Computed values

Formula & System & Functional & Remark & net growth per cycle of silicon at a deposition temperature of 400 °C [atoms/nm²] & net growth per cycle of zirconium at a deposition temperature of 400 °C [atoms/nm²] \\
\hline
thermal ALD of ZrSi2 on Si-terminated ZrSi2(021) (axes c < a < b) from Zr(CH3O)(MeCp)2(CH3), then SiH2Cl2 & doses: 10 Pa for 2 s then 100 Pa for 10 s, with 5 s purges & a mean-field microkinetic model on r2SCAN+rVV10//rev-vdW-DF2 (worse than guessing on published processes) & this model missed its lab check; the model has no sink for the precursor's carbon, so any that stays limits growth; some by-products' volatility is assumed; no growth of ZrSi2, with solid C favoured; that may be false, as this functional puts deposition too far uphill & 0.00 & 0.00 \\